Formula; Space group; System; Functional; Remark; Result
HfZr₂SiC₄; P3m1; 2.5 GPa; DFT (PBEsol); -; directionally averaged hole effective mass (harmonic mean) 1.159 m_e
K3Li2Nb5O15; P4/mbm; +3% biaxial strain in the (110) plane, other dimensions held; DFT (PBEsol); -; "directionally averaged hole effective mass (harmonic mean) 2.026 m_e; E(ε) − E(0) 28.03 meV/atom; ⟨σ_∥⟩ (tension positive) 10.99 GPa"
LaYAl2O6; Imm2; at 12 GPa; DFT (r2SCAN); doubtful; directionally averaged hole effective mass (harmonic mean) 1.048 m_e
CF₅NS₂; P-1; +1% biaxial strain parallel to (100); r²SCAN+D3(BJ); doubtful; directionally averaged hole effective mass (harmonic mean) 5.452 m_e
ZnSnN₂ (zinc tin nitride); Pna2₁; in the ZnGeN₂ lattice; GLLB-SC; -; directionally averaged hole effective mass (harmonic mean) 0.387 m_e
Zr3GeO8; I-42m; at 4.5 GPa; WC; -; directionally averaged hole effective mass (harmonic mean) 1.868 m_e
KScC₂O₆; R-3; in the KTlC₂O₆ lattice; DFT (r2SCAN); doubtful: two programs disagree under PBEsol; directionally averaged hole effective mass (harmonic mean) 3.401 m_e
Fr5BrClI3; P1; P1 order with 40% unlike pairs; DFT (r2SCAN); doubtful; directionally averaged hole effective mass (harmonic mean) 2.119 m_e
LuAlH6; R-3m; -; DFT (LDA); doubtful; directionally averaged hole effective mass (harmonic mean) 0.370 m_e
ordered BeGeP₁.₅Sb₀.₅; C2; -; DFT (LDA); doubtful: the gap is so narrow that the bands may be inverted; directionally averaged hole effective mass (harmonic mean) 0.196 m_e
SnPbMg₂Se₂Te₂; P3m1; -1% biaxial strain parallel to (0001); DFT (PBEsol); -; "directionally averaged hole effective mass (harmonic mean) 0.536 m_e; median ħω of optical transitions 3.576 eV; E(ε) − E(0) 1.452 meV/atom; ⟨σ_∥⟩ (tension positive) -0.669 GPa"
SrPbCl₆; R-3m; in the SrPtCl₆ lattice; mTASK; doubtful; directionally averaged hole effective mass (harmonic mean) 0.568 m_e
Cu₂SiSe₃; Cmc2₁; -; SCAN; -; directionally averaged hole effective mass (harmonic mean) 0.666 m_e
La2TaNbO8; C2; -0.8% biaxial strain in the (100) plane; DFT (r2SCAN); doubtful; directionally averaged hole effective mass (harmonic mean) 2.075 m_e
BaPbO₂; P4/mmm; -; DFT (LDA); -; "directionally averaged hole effective mass (harmonic mean) 0.131 m_e; Voigt–Reuss–Hill shear modulus 42.61 GPa; VRH-averaged elastic modulus E 111.7 GPa; stiffness matrix element C11 147.8 GPa; stiffness matrix element C12 86.23 GPa"
C₇H₃F₂N; P2₁/m; 3 GPa; rVV10; doubtful; directionally averaged hole effective mass (harmonic mean) 2.466 m_e